Computed values

compound  symmetry  system  theory  remark  result
MnZnCl4  C2/m  sheet, 2 layers  vdW-DF  -  net moment 0.83 μB per atom
D03 Ta3W  -  -  EAM (force field)  -  elastic Debye temperature 281.1 K
Hf2ZrSnO8  Pmmm  yttrium-on-hafnium substitution (Y_Hf) (site 1 of 2), 1-in-4 replacement  r²SCAN  doubtful: the moment doesn't fit the electron count, so bands are partly filled on this k-mesh  net spin moment of the cell 0.673 μB; largest spin moment on one atom 0.067 μB
ZrSiO  P4/nmm  neutral silicon vacancy (V_Si), relative to the pure elements, supercell of 24 atoms  MACE-MPA-0 (machine-learned potential)  -  defect formation energy 0.38 eV
NaMoSO  R3m  (11-20) facet, 7.6 Å thick film  r2SCAN+rVV10  doubtful: it includes the strain energy of another functional's geometry  surface energy 0.25 J/m²
SnGeSSe  Pm  sheet, 1 layer  rVV10  -  cleavage energy 0.46 J/m²
GaAl4As4Sb  Cm  Te substituting for As (site 4 of 4), 1 in 12  GGA-PBE  doubtful  net spin moment of the cell 0.005 μB; largest spin moment on one atom 0.000 μB
ordered Ta2.5Nb0.5Sb  P-4m2  -  LAK  -  volume 19.1 Å³ per atom
Si3As4  P-43m  neutral Si vacancy, 28-atom cell  HSE06  -  calculated widest gap near the Fermi level 0.864 eV; calculated gap between filled and empty levels 0.864 eV
ScAlTa2O8  Imm2  nitrogen-on-oxygen substitution (N_O) (site 1 of 4), 1-in-24 replacement  GGA-PBE  -  lattice constant a 6.681 Å; lattice constant b 6.687 Å; lattice constant c 6.148 Å; mean distance from the doped site to its 3 nearest neighbours 2.062 Å; change in volume per atom 0.533 %
PdNi  P-6m2  (11-20) facet, 9.3 Å thick film  r²SCAN  -  net moment 0.60 μB per atom
InAlO3  R3c  (11-20) facet, 5.2 Å thick film  GGA-PBE  -  surface energy 1.08 J/m²
VSSe  P63mc  arsenic-on-sulfur substitution (As_S), 1-in-8 replacement  PBE+D3(BJ)  -  substitution energy 1.50 eV
In3Al2GaP3As3  Cm  (010) facet, 6.1 Å thick film  PET-OMAD-S (machine-learned potential)  -  surface energy 0.77 J/m²
CdSnSi2O7  C2  -  PBE+D3(BJ)  -  mean electron mass 0.36 electron masses
In5GaSb6  Cm  -  r²SCAN  -  volume 34.2 Å³ per atom